DFT results

We ran HSE06 with spin–orbit coupling on electrons in the conduction band of AsClHg<sub>3</sub>S<sub>4</sub> [No. 186] and found that its peak thermoelectric power factor per relaxation time at 300 K is 5.0 ×10¹⁰ W/(m K² s), its peak thermoelectric power factor per relaxation time at 600 K is 11 ×10¹⁰ W/(m K² s) and its peak thermoelectric power factor per relaxation time at 900 K is 17 ×10¹⁰ W/(m K² s).